{"compound": "Si3N4 on the polar faces of GaN", "system": "N atom (bonded to 3 Si at 1.72 to 1.73 Å; 2.8 Å from the defect's centre; 3.5 Å into the amorphous Si3N4 from the interface at the Ga face (0001) of GaN) at an N vacancy (charge +3; 5.1 Å into the amorphous Si3N4 from the interface at the Ga face (0001) of GaN) in a stack", "method": "DFT-HSE06", "remark": "one small model of the interface; includes a wider rearrangement of the stack; a lower structure may be missing", "q_N (IAO, ground state) [e]": -1.11}